Simulation summary

Compound, Symmetry, Case, Method, Remark, Result
second intermediate in Si–O bond cleavage of Si(OH)F2-OSiH3 (SiO2 cluster model) by H3PO4 in water, -, "1 further explicit water, etchant at 1 mol/L, associative path; at this point: adduct", ωB97M-V/SMD//B3LYP-D4, -, Wiberg bond order (WBO) of the silicon–oxygen bond to the leaving group 0.38; q_IAO(central Si) 2.00 e; IAO charge q(O) of the leaving atom -0.83 e
amorphous Ga-Zn oxide (Ga:Zn = 2:1), -, "O atom (bonded to 3 Ga; 2.68 Å from the defect) at an O vacancy with one H 2.6 Å away (charge -1; as H on metal; the missing O was bonded to 3 Ga; the metals nearest to the vacant site are Ga at 1.4 Å, Ga at 1.6 Å, Ga at 2.2 Å, Ga at 3.4 Å and Zn at 3.4 Å)", LAK on r²SCAN geometries, such values missed their lab check; a learned potential made the glass; metals trap two of the electrons, ¹⁷O quadrupolar coupling constant C_Q 5.50 MHz
anatase titania, "I41/amd, No. 141", "vacancy on the Ti sublattice (V_Ti), spin-polarized, total moment 2 μB at charge state 0 and 1 μB at charge state -1, not the lowest-energy structure but a metastable one at charge state -1", DD-r²SCAN + one-dimensional multiphonon theory with HSE06 coupling, "one charge is never the lowest (negative U); from an extrapolated curve; such values missed their lab check badly, and real capture can be far faster", "electron capture cross-section σn at 300 K via direct multiphonon emission, defect charge q = 0 before capture 1e-15 cm²"
polar o-HfO2 co-doped on the cation sublattice with Mg (6.25%) and W (6.25%), -, "zero stress, single Hf28Mg2W2O64 SQS, single domain, axis 1 ∥ long axis, axis 3 ∥ P (fluorite reference)", HSE06, not checked against measurements, "d33 -1.9 pm/V; d31 -7.9 pm/V; d32 -1.1 pm/V; d15 -5.9 pm/V; d24 5.6 pm/V; d33,f with in-plane substrate clamping, along c -3.83 pm/V"
"the first intermediate in the aqueous cleavage of the Si-Si bond of Si(OH)F-Si on an edge of a ten-atom cage cut from silicon and capped with H, as on a (100) face (a cluster model of silicon) by water (helped by NH3)", -, "3 further explicit waters, etchant at 1 mol/L, associative path; at this point: adduct", ωB97M-V/SMD//B3LYP-D4, -, Si-Si WBO (bond to leaving group) 0.86; q_IAO(central Si) 1.26 e; IAO charge q(Si) of the leaving atom -0.05 e
"clean antimony-terminated silicon (001) surface, 2×1", -, "neutral N atom on Si's site, A = 2.36 nm² per surface cell", r²SCAN+rVV10, includes a rearrangement of the surface, "mean distance from N in the second atomic layer to its bonded host neighbours 1.91 Å; average N–host bond length, third atomic layer, between dimer rows 1.83 Å; mean N–host bond distance at a third-layer site beneath a dimer row 1.82 Å; average N bond length to host neighbours, layer 4 (between dimer rows) 1.84 Å; mean N–host bond length in the fourth atomic layer (under a dimer row) 1.83 Å; average bond length between a N atom in the sixth atomic layer and its host neighbors 1.84 Å"
initially adsorbate-free p(2×2) asymmetric-dimer Si(100) slab with Cl added at an areal density of 10.2 nm⁻², -, "one impact of a neutral 25 eV H atom, incident along the surface normal, aim point 0.1 Å from the topmost Si, trajectory 1.85 Å from Cl (1.0 Å above the top) and 0.10 Å from a top Si, T = 0 K, depth measured down from the topmost host atom (negative above)", r²SCAN molecular dynamics, "the pseudopotentials make the closest collision's repulsion too low; one trajectory, not a mean", projectile nearest-neighbour distance after 0.1 fs 3.00 Å; projectile nearest-neighbour distance after 1 fs 2.53 Å; projectile nearest-neighbour distance after 2 fs 2.14 Å; projectile nearest-neighbour distance after 2.9 fs 1.51 Å; projectile nearest-neighbour distance after 3.9 fs 0.89 Å; projectile nearest-neighbour distance after 4.6 fs 0.70 Å
Ge(110) with one H on each top Ge atom, -, "etch step (*Ge)(*GeH)2GeF + F(g) → (*GeH)2GeF2 + *Ge• (F• breaking the Ge-Ge back bond), surface area of 1.36 nm² per cell", HSE06-D3(BJ)//r²SCAN+rVV10 with a ωB97M-V cluster correction, not checked against measurements, reaction energy ΔEr from the isolated reactants to the product -2.97 eV
one Cl atom replacing one O atom in amorphous In-Ga-Zn oxide (In:Ga:Zn atomic ratio 1:3:2), -, "originally fourfold-coordinated O site, 1.84 Å to Ga, 1.98 Å to Zn, 2.01 Å to Ga, 2.16 Å to Zn", HSE06, a learned potential made the glass; not checked against measurements; one site in one model; a lower form of another sort isn't counted, "Fermi level, counted upwards from the conduction band minimum, at which the ion takes two electrons and parts into a neutral O vacancy and a distant ion (charge +1) 0.04 eV"
bare (111)-oriented iridium surface, -, "C atom (in C2H6N; bonded to 3 H and N; one of 2 alike) of the adsorbed product of the step Ta(NMe2)5 → Ta(NMe2)4* + NMe2*, coverage 0.98 × 10¹⁴ cm⁻²", r²SCAN ΔSCF on r²SCAN+rVV10 geometries, not checked against measurements; the product may have lower forms, "C 1s XPS chemical shift vs. C bonded to 3 H and N in gas-phase Ta[N(CH3)2]5 (adsorbate-free surface work function added) -0.20 eV; initial-state part of the C 1s shift (relative to C bonded to 3 H and N in gaseous Ta(NMe2)5, after adding the adsorbate-free surface's work function) 2.10 eV; final-state (screening) part of the C 1s shift (relative to C bonded to 3 H and N in gaseous Ta(NMe2)5, after adding the adsorbate-free surface's work function) -2.30 eV"
Ga on Si's site near the interface of amorphous SiO2 on amorphous InGaZnO4 (model 2), -, "2.8 Å into the amorphous SiO2 from interface 1, at a site bonded to 4 O", TASK, one site in one model; shallow levels aren't counted; a charge that is stable in HSE06 wasn't tried in r2SCAN, q for E_VBM ≤ EF ≤ E_CBM in a-InGaZnO4 -1 e
GeSe (amorphous), -, "reaction Ge-Ge + H2S → Ge-SH + H-Ge of one molecule with one Ge-Ge bond, one site selected for a low-lying transition state, d(Ge–Ge) = 2.6 Å, attacked Ge with 2 Se and 1 Ge neighbors, leaving Ge with 2 Se and 2 Ge, ∠ at the latter = 103°, 110° and 127° from this bond", r²SCAN on r²SCAN+rVV10 geometries, not checked against measurements; a learned potential made the glass; includes a lasting rearrangement of the glass, energy of the pre-reaction complex relative to the gas-phase molecule and the bare glass 0.73 eV
InGaZnO4 (amorphous), -, "reaction Zn-O + HBr → Zn-Br + H-O of one molecule with one Zn-O bond, at one 2.01 Å bond picked as typical, with the attacked Zn bonded to 4 O, and the leaving O to 2 Zn and 2 In at angles of 107°, 118° and 127° to the bond, before the molecule comes", r²SCAN+rVV10, a learned potential made the glass, Bader atomic charge Q of the attacked zinc centre 1.27 e; q_Bader(leaving O) -1.28 e
hexagonal boron nitride, -, "pair made of a vacancy on the N sublattice and a Be dopant on a B site (V_N–Be_B), at the measured lattice, charge -1, spin 1/2, about C2v symmetry, nucleus: Be with 2 N at 1.58 Å, part of the defect, 2.23 Å from the atom with the most spin", DD-PBE0 on HSE06 geometries, "the sign means little, as η is near 1", quadrupole interaction constant eQV_zz/h for ⁹Be 1.78 MHz
m-zirconium oxide, -, "pair made of a N dopant on an O site and a Mg dopant on a Zr site (N_O–Mg_Zr), charge +2, spin 1/2, on the O site with 3 Zr at a mean 2.09 Å, about C1 symmetry, nucleus: O with 1 N at 1.36 Å and 2 Zr at 2.17 to 2.28 Å, 1.36 Å from the atom with the most spin", HSE06, -, smallest-magnitude principal value of the ¹⁷O hyperfine tensor 10.7 MHz; ¹⁷O principal hyperfine coupling constant (middle by magnitude) 12.7 MHz; largest-magnitude principal value of the ¹⁷O hyperfine tensor -56.5 MHz; core contribution to the ¹⁷O Fermi contact term 16.6 MHz
"ZrO2:(Y,H) in the polar Pca2₁ phase, 3.12% cation-site Y and 1.56% anion-site H", -, "zero stress, single Zr31YO63H SQS, single domain, axis 1 ∥ long axis, axis 3 ∥ P (fluorite reference)", LDA, not checked against measurements, "d33 -3.5 pm/V; d31 -0.4 pm/V; d32 -2.9 pm/V; d15 -1.7 pm/V; d24 8.8 pm/V; d33,f with in-plane substrate clamping, along c -4.68 pm/V"
Al(C2H5)3 adsorbed on Al/Ni-terminated NiAl(110) precovered with 1.2 iPr-amd per nm², -, "1.64 nm² cell, iPr-amd: N,N'-diisopropylacetamidinate", rev-vdW-DF2, "the layer rearranges into a higher form than its reference, and a lower one may exist", "shortest adsorbate-to-substrate Al–Ni bond distance 2.48 Å; minimum Al-Al bond length between adsorbate and surface 2.81 Å; shortest adsorbate-to-substrate C–Ni bond distance 2.11 Å; r_max(Al–C), adsorbate-internal bonds 2.31 Å; internal C-C bond length of the adsorbate 1.53 Å; Al–H bond length in the adsorbate 1.98 Å"
4H-silicon carbide, -, "pair made of a P dopant on a C site and a F dopant on a C site (P_C–F_C), 4H polytype, charge +1, spin 1/2, on the quasi-cubic site of C and the quasi-cubic site of C, about C1 symmetry, nucleus: C with 4 Si at 1.87 to 1.89 Å, 4.98 Å from the atom with the most spin", DD-PBE0 on HSE06 geometries, -, ¹³C Fermi contact term a 28.0 MHz; ¹³C anisotropic hyperfine parameter b (A∥ = a + 2b) 2.38 MHz; Voronoi atomic spin population ρ 0.026 electrons
WF6 on clean tetragonal SrTiO3(001) with an outermost TiO2 layer, -, "non-dissociative adsorption, θ = 0.83 nm⁻²", ωB97M-V//r²SCAN+rVV10, "not checked against measurements; the real surface's reconstruction is left out; at best metastable, as a reacted form is lower in r2SCAN+rVV10", binding energy to the surface (negative if bound) -2.63 eV
non-crystalline SiO2 with 4.1 F atoms per square nanometre, -, "ligand transfer F* + SnCl4 → Cl* + SnFCl3, which hands Cl to a top Si atom (originally bonded to 3 O and 1 F), surface area of 1.45 nm² per cell", ωB97M-V//r²SCAN+rVV10 with a CCSD(T) cluster correction, "r2SCAN+rVV10 missed its lab check on barriers; one patch of a glass that a learned potential made; the surface is metastable, as it has a lower form", activation barrier relative to the adsorbed state 1.80 eV; energy of the transition state relative to the isolated reactants 1.20 eV; ETS − E_products(ads) 0.56 eV; overall activation barrier including product desorption (maximum energy increase from any state to a subsequent one) 1.80 eV
beta-gallia, -, "pair made of a Zn dopant on a Ga site and a Ge dopant on a Ga site (Zn_Ga–Ge_Ga), charge +1, spin 1/2, on the Ga site with 4 O at a mean 1.84 Å and the Ga site with 4 O at a mean 1.84 Å, about C1 symmetry, nucleus: O with 2 Ga at 1.91 to 2.03 Å and 1 Zn at 2.01 Å, with the most spin", HSE06, -, p-orbital spin population in the atom's PAW sphere 0.596 electrons
InP, F-43m, "recoiling P atom, bonded to 4 In, 144-atom cell at 0 K, kicked along [-0.08 -1 -0.75], 33° from pointing at a bonded neighbour, on a line that passes 0.7 Å from the P atom 4.1 Å ahead, one trajectory after a recoil of 15.7 eV", HSE06 on r²SCAN geometries, not checked against measurements, maximum potential energy along the trajectory relative to the perfect crystal 13.23 eV
"3-atom Re cluster on bare NiSi(010), in the setting Pnma, whose b is the shortest axis", -, "lowest-energy configuration found, surface reaction allowed", RPBE, "the same calculation in r2SCAN+rVV10 missed its lab check; may include a change of the surface itself; it reacts with the surface, and a lower structure may well be missing; the thin slab distorts; the surface is metastable, as it has a lower form", island binding energy per atom with respect to well-separated adatoms (> 0 if bound) 0.34 eV; E/atom above the bulk metal 0.54 eV; average energy per atom needed to remove all atoms of the cluster from the surface to vacuum as free atoms 6.50 eV
transition state for F penetration into the Si-terminated NiSi2(111) surface, -, "most weakly bound F adatom at a coverage of 5.9 atoms/nm² (3 per cell), the rest remaining adsorbed, between its most stable surface site and its most stable subsurface site within 2.58 Å of the surface", rev-vdW-DF2, "a whole plane shifted sideways, so it may depend on the slab's size; the saddle leads to a state with another adatom moved", height h of F above the top atoms of the bare surface -1.55 Å; closest fluorine–silicon contact distance 1.74 Å; distance between F and its nearest F neighbour in the adsorbed layer 4.07 Å; atoms-in-molecules (AIM) charge of fluorine -0.93 e